{"compound": "Ba4Fe2WMoO12", "space_group": "C2", "method": "r2SCAN+U", "Fe-projected spin moment magnitude from a calculation with spin-orbit coupling [μ_B]": 3.48}
{"compound": "FeIrO4", "space_group": "P2/c, monoclinic", "method": "r2SCAN+U", "Fe-projected spin moment magnitude from a calculation with spin-orbit coupling [μ_B]": 3.87, "Ir-projected spin moment magnitude from a calculation with spin-orbit coupling [μ_B]": 0.52, "total spin magnetic moment with spin-orbit coupling [μB per formula unit]": 3.33}
{"compound": "CsScVI6", "space_group": "P312, trigonal", "method": "r2SCAN+U+rVV10", "V-projected spin moment magnitude from a calculation with spin-orbit coupling [μ_B]": 2.69, "total spin magnetic moment with spin-orbit coupling [μB per formula unit]": 3.00}
{"compound": "KInPu2Cl8", "space_group": "P2/m, monoclinic", "method": "r2SCAN+U", "Pu-projected spin moment magnitude from a calculation with spin-orbit coupling [μ_B]": 4.53}
{"compound": "Sc4FeBi", "space_group": "C2/c, monoclinic", "method": "r²SCAN", "Sc-projected spin moment magnitude from a calculation with spin-orbit coupling [μ_B]": 0.34, "Fe-projected spin moment magnitude from a calculation with spin-orbit coupling [μ_B]": 1.92, "total spin magnetic moment with spin-orbit coupling [μB per formula unit]": 0.84}
{"compound": "BaMoSbO6", "space_group": "P312", "method": "r2SCAN+U", "Mo-projected spin moment magnitude from a calculation with spin-orbit coupling [μ_B]": 0.56}
{"compound": "NpSnF6", "space_group": "Fm-3m, cubic", "method": "r2SCAN+U", "Np-projected spin moment magnitude from a calculation with spin-orbit coupling [μ_B]": 2.48}
{"compound": "V4CoIr5", "space_group": "P4/mmm, tetragonal", "method": "r²SCAN", "V-projected spin moment magnitude from a calculation with spin-orbit coupling [μ_B]": 0.12, "Co-projected spin moment magnitude from a calculation with spin-orbit coupling [μ_B]": 2.16, "total spin magnetic moment with spin-orbit coupling [μB per formula unit]": 2.46}
{"compound": "BaAmO3", "space_group": "C2/c, monoclinic", "method": "r²SCAN", "Am-projected spin moment magnitude from a calculation with spin-orbit coupling [μ_B]": 4.40}
{"compound": "CrPd4Au3", "space_group": "Pmma, orthorhombic", "method": "r²SCAN", "Cr-projected spin moment magnitude from a calculation with spin-orbit coupling [μ_B]": 3.54}
{"compound": "Tl2CuBrCl3", "space_group": "Cmmm", "method": "r2SCAN+U+rVV10", "Cu-projected spin moment magnitude from a calculation with spin-orbit coupling [μ_B]": 0.53}
{"compound": "Ti2W", "space_group": "I4/mmm", "method": "r²SCAN", "Ti-projected spin moment magnitude from a calculation with spin-orbit coupling [μ_B]": 0.40, "total spin magnetic moment with spin-orbit coupling [μB per formula unit]": 1.05}
{"compound": "BiIn2RuO8", "space_group": "Cmmm, orthorhombic", "method": "r²SCAN", "Ru-projected spin moment magnitude from a calculation with spin-orbit coupling [μ_B]": 0.54}
{"compound": "Fr2KPuBr6", "space_group": "Fm-3m", "method": "r2SCAN+rVV10", "Pu-projected spin moment magnitude from a calculation with spin-orbit coupling [μ_B]": 4.61, "total spin magnetic moment with spin-orbit coupling [μB per formula unit]": 4.85}
{"compound": "CoNi2Pt", "space_group": "Pmm2, orthorhombic", "method": "r²SCAN", "Co-projected spin moment magnitude from a calculation with spin-orbit coupling [μ_B]": 2.12, "Ni-projected spin moment magnitude from a calculation with spin-orbit coupling [μ_B]": 0.84, "Pt-projected spin moment magnitude from a calculation with spin-orbit coupling [μ_B]": 0.37, "total spin magnetic moment with spin-orbit coupling [μB per formula unit]": 3.88}
{"compound": "Tl2Cu2NpS4", "space_group": "C2/m, monoclinic", "method": "r²SCAN", "Np-projected spin moment magnitude from a calculation with spin-orbit coupling [μ_B]": 2.82, "total spin magnetic moment with spin-orbit coupling [μB per formula unit]": 2.86}
{"compound": "AuVS2", "space_group": "R-3m, rhombohedral", "method": "r²SCAN", "V-projected spin moment magnitude from a calculation with spin-orbit coupling [μ_B]": 1.59}
{"compound": "PbBi2NiO6", "space_group": "R3, rhombohedral", "method": "r2SCAN+U", "Ni-projected spin moment magnitude from a calculation with spin-orbit coupling [μ_B]": 1.69}
{"compound": "KNa2PuO5", "space_group": "Immm, orthorhombic", "method": "r2SCAN+U", "Pu-projected spin moment magnitude from a calculation with spin-orbit coupling [μ_B]": 1.04}
{"compound": "Ta2VMn", "space_group": "P4/mmm", "method": "r²SCAN", "V-projected spin moment magnitude from a calculation with spin-orbit coupling [μ_B]": 0.85, "Mn-projected spin moment magnitude from a calculation with spin-orbit coupling [μ_B]": 0.40}
{"compound": "Cd2FeSbO6", "space_group": "R3, rhombohedral", "method": "r2SCAN+U", "Fe-projected spin moment magnitude from a calculation with spin-orbit coupling [μ_B]": 3.98}
{"compound": "Li2USe3", "space_group": "Cmmm, orthorhombic", "method": "r²SCAN", "U-projected spin moment magnitude from a calculation with spin-orbit coupling [μ_B]": 1.85}
{"compound": "SrCePd2Sn4", "space_group": "Amm2, orthorhombic", "method": "r²SCAN", "Ce-projected spin moment magnitude from a calculation with spin-orbit coupling [μ_B]": 1.07}
{"compound": "CaCu3Pt4O12", "space_group": "Im-3", "method": "r²SCAN", "Cu-projected spin moment magnitude from a calculation with spin-orbit coupling [μ_B]": 0.61}